DFT results

Task: estimate the HSE06 result for the B_Ga-In_Ga associate in GaN (gallium mononitride) (charge +1, spin 1/2, about C1 symmetry, nucleus: In with 4 N at 2.09 to 2.16 Å, part of the defect, 3.83 Å from the atom with the most spin) (remark: the isotropic part lacks core polarization).
Answer: ¹¹⁵In hyperfine A-tensor eigenvalue with the smallest absolute value -2.22 MHz, intermediate-magnitude principal value of the ¹¹⁵In hyperfine tensor -3.10 MHz and ¹¹⁵In HFC tensor principal value of greatest magnitude -3.34 MHz

Q: What does HSE06 give for the point defect Os_In in c-diindium trioxide (charge +1, spin 1, on the In site with 6 O at a mean 2.18 Å, about Ci symmetry, nucleus: In with 6 O at 2.12 to 2.22 Å, 3.83 Å from the atom with the most spin, mean of 4 alike) (remark: rough, as it's sensitive to the k-mesh; the isotropic part lacks core polarization)?
A: The ¹¹⁵In hyperfine A-tensor eigenvalue with the smallest absolute value is 6.05 MHz, the intermediate-magnitude principal value of the ¹¹⁵In hyperfine tensor is 6.24 MHz and the ¹¹⁵In HFC tensor principal value of greatest magnitude is 7.74 MHz.